Computed values

rev-vdW-DF2 predicts that Sn4SF6 [R3] has a volume of 19.5 Å³/atom.